Task: estimate the rev-vdW-DF2//r²SCAN+rVV10 result for the reaction SiHCl3(g) → SiHCl2* + Cl* (dissociative adsorption) at the two atoms of one dimer (bare Si and bare Si) on otherwise H-covered Si(001)-2×1, with one Ga atom just under the site (2.36 nm² cell) (remark: not checked against measurements).
Answer: pre-reaction adsorption energy, negative when bound -0.37 eV and energy change on going from the separated reactants to the product -1.71 eV

Q: What does HSE06 on r²SCAN+rVV10 geometries give for layered hexagonal (held flat) AlN with Lu on 16.7% of the cation sites (clamped to the wurtzite phase's (0001) plane at +3% biaxial strain, one quasi-random Al40Lu8N48 cell) (remark: not checked against measurements)?
A: The energy above the wurtzite film is 201.7 meV per formula unit.

Task: estimate the PBE0-D3(BJ)//ωB97X-D3(BJ) result for the gas-phase electron–TiCl₃(NH₂) collision process yielding the TiCl₂(NH₂)⁺ fragment ion, a neutral Cl atom and 2 free electrons (remark: not checked against measurements).
Answer: thermodynamic threshold (T = 0 K) 12.05 eV

Task: estimate the DFT (r2SCAN) result for substitutional Ir on the Hf site in monoclinic hafnia (P2₁/c, monoclinic) (charge -1, atom: O with 3 Hf at 2.06 to 2.11 Å, 2.9 Å from the defect).
Answer: ground-state Bader charge of O -1.29 e and shift in the QTAIM atomic charge of O from its value in the defect-free crystal 0.06 e

Task: estimate the ωB97M-V/SMD//B3LYP-D4 with 12 explicit outer waters result for the aqueous equilibrium [In(C2O4)2(H2O)2]⁻ + C2O4²⁻ ⇌ [In(C2O4)3]³⁻ + 2 H2O (ligand, in any protonation state: oxalate) (remark: this method missed its lab check; the method's mean absolute error on like measurements is 1.8 log units).
Answer: log10 of the association constant at 25 °C 2.5 and standard Gibbs free energy change for the reaction at 25 °C -14.3 kJ mol⁻¹

Q: What does HSE06 on r²SCAN+rVV10 geometries give for wurtzite Al0.67Sc0.33N with Lu on 16.7% of the cation sites (stress-free, one quasi-random Al24Sc16Lu8N48 cell, uniform polarization reversal through the layered hexagonal structure)?
A: The computed energy band gap (at the transition state) is 2.17 eV.

Q: What does PBEsol + Boltzmann transport with a constant relaxation time give for hexagonal Al₃Ir (P6₃/mmc, hexagonal) (r2SCAN-relaxed structure) (remark: the same calculation in r2SCAN missed its lab check on Hall coefficients for a constant mean free path; a component's sign depends on the scattering that is assumed)?
A: The normal Hall coefficient at 295 K (low field along a, negative for n-type conduction) is 7.33 ×10⁻¹⁰ m³/C, the ordinary Hall resistivity per unit field ρH/B at 295 K for weak B along c (negative for electron-like conduction) is 17.4 ×10⁻¹⁰ m³/C and the low-field ordinary Hall constant at 295 K, averaged over field directions (positive if hole-like) is 10.7 ×10⁻¹⁰ m³/C.

Q: What does ωB97X-D3(BJ) give for gaseous HfO(OH) (name: hydroxooxohafnium)?
A: The stockholder (Hirshfeld) charge on Hf is 0.72 e, the Hirshfeld charge q of the O atom bonded only to the central Hf is -0.51 e, the charge on the hydroxy group from Hirshfeld population analysis is -0.21 e, the spin population (Hirshfeld) of the hafnium atom is 0.98, the unpaired spin population on the terminal O of the central Hf from Hirshfeld analysis is 0.00 and the Hirshfeld spin population on the hydroxo ligand is 0.01.

Q: What does r²SCAN+rVV10 give for the Au(001)/P4mm-BaTiO₃(001)/Au(001) junction in short circuit (17 cation planes thick, ending in TiO2, fcc Au strained to fit the film, abrupt single-domain model) (remark: not checked against measurements; carriers spilled into the film in r2SCAN+rVV10, so barriers and fields reflect a pinned band edge, not the interface)?
A: The out-of-plane polarisation P⊥ (film-centre structure, zero field) is 19.9 μC cm⁻².

Task: estimate the DFT-PBEsol result for wurtzite GaN with 41.7% Sc on the cation sublattice ((0001) film, in-plane biaxial strain +1%, a single quasi-random Ga₂₈Sc₂₀N₄₈ configuration) (remark: not checked against measurements).
Answer: squared thickness-mode coupling factor k_t² 20.4 %

Q: What does DFT (LDA) give for a 3-layer stack of BN in Ab Bc Ca stacking (site order bottom to top, uppercase = anion, symmetric double-gate doping, Tel = 300 K, fixed ions, ΔV = V_vac(top) − V_vac(bottom), each extrapolated to the midplane of the outermost atoms) (remark: the same calculation in r2SCAN+rVV10 missed its lab check)?
A: The electrostatic potential step at p = 3×10¹³ cm⁻² is 28.7 mV, the electrostatic potential step at p = 1×10¹³ cm⁻² is 136.2 mV, the electrostatic potential step at p = 0.3×10¹³ cm⁻² is 243.5 mV and the ΔV (undoped) is 299.0 mV.

Task: estimate the r²SCAN + Boltzmann transport with a constant mean free path result for cubic ordered Mg₀.₅Cd₀.₅Ag (Fm-3m, cubic) (r2SCAN-relaxed structure) (remark: not checked against measurements).
Answer: relative resistivity change in a transverse magnetic field (orbital effect, averaged over three axes, B times mean free path of 100 T nm) 0.79 %, relative resistivity change in a transverse magnetic field (orbital effect, averaged over three axes, B times mean free path of 1000 T nm) 23 %, longitudinal orbital MR (three-axis average, field × mean free path = 100 T nm) 0.31 % and longitudinal orbital MR (three-axis average, field × mean free path = 1000 T nm) 11 %

Q: What does optB88-vdW//rev-vdW-DF2 give for cyclo[C(CH₂CH₃)(SiCl₂)CHCHCHCH]* → cyclo[C(CH₂CH₃)(SiCl)CHCHCHCH]* + Cl* on CsCl-type RuSi(110) with mixed Ru/Si termination (remark: not checked against measurements)?
A: The ΔE_rxn (species adsorbed separately) is 0.38 eV.

Q: What does optB88-vdW//rev-vdW-DF2 give for the reaction CNH2* → CNH* + H* on Mo(110) (remark: the same calculation in rev-vdW-DF2 missed its lab check)?
A: The Ea from the adsorbed reactant is 1.17 eV.

Task: estimate the ωB97X-D3(BJ) result for gaseous SiH2Me (name: dihydrido(methyl)silicon).
Answer: stockholder (Hirshfeld) charge on Si 0.22 e, Hirshfeld partial charge of each terminal H ligand at the Si center -0.07 e, methyl ligand Hirshfeld charge q(Me) -0.07 e, spin population (Hirshfeld) of the silicon atom 0.82, Hirshfeld spin population per terminal H on the central Si 0.05 and CH3 spin population (Hirshfeld) 0.09

Q: What does DFT (r2SCAN) give for substitutional Cu on the La site in hexagonal lanthana (most favourable atomic arrangement for each defect charge) (remark: not checked against measurements)?
A: The lowest principal elastic dipole moment at charge 0 (positive sign: defect expands the lattice) is -8.4 eV, the intermediate eigenvalue of the elastic dipole tensor in charge state 0 (positive for lattice expansion) is -2.0 eV and the largest principal value of the elastic dipole tensor in charge state 0 (positive for lattice expansion) is 2.2 eV.